Simulation summary

[DFT (r2SCAN)] MgZn3Ge4As8 [P1, no. 1]: E_f = -0.25 eV per atom
[DFT-PBEsol] Ga4AlP4As [Imm2]: E_f = -0.42 eV per atom
[hybrid DFT (HSE06)] Hf3Ru2Pd [P4/mmm, no. 123] (remark: doubtful: it includes the strain energy of another functional's geometry): E_f = -0.88 eV per atom
[r2SCAN+D3(BJ)] Sc4InAl3N8 [R3m] (remark: doubtful: it includes the strain energy of another functional's geometry): E_f = -1.61 eV per atom
[SCAN] ZrNiCuAl [F-43m, no. 216] (remark: doubtful: it includes the strain energy of another functional's geometry): E_f = -0.59 eV per atom
[mBEEF] HfPdCuIn [F-43m, no. 216]: E_f = -0.53 eV per atom
[hybrid DFT (HSE06)] MgCd2BiClI2 [Pm]: E_f = -0.73 eV per atom
[DFT (r2SCAN)] ZnPb2SnTe4 [P2/m]: E_f = -0.34 eV per atom
[hybrid DFT (HSE06)] Ti3Zn2In [Cmmm, no. 65]: E_f = -0.26 eV per atom
[hybrid DFT (HSE06)] TiNi2 [Cmcm, no. 63]: E_f = -0.38 eV per atom
[SOGGA] BaSrF2 [R-3m, no. 166]: E_f = -2.85 eV per atom
[DFT (r2SCAN)] Ag2AlGaSSe3 [P1, no. 1]: E_f = -0.68 eV per atom
[rVV10] InGa3Se4I4 [P1, no. 1]: E_f = -0.66 eV per atom
[r2SCAN+rVV10+SOC] Ga4GeBi2Se [I-42m, no. 121]: E_f = -0.10 eV per atom
[DFT (r2SCAN)] CaZn3Te4 [P-4m2, no. 115]: E_f = -0.79 eV per atom
[optB86b-vdW] SrCaIr2Fe2Sn4 [C222, no. 21] (remark: not the ground state; doubtful: it includes the strain energy of another functional's geometry): E_f = -0.21 eV per atom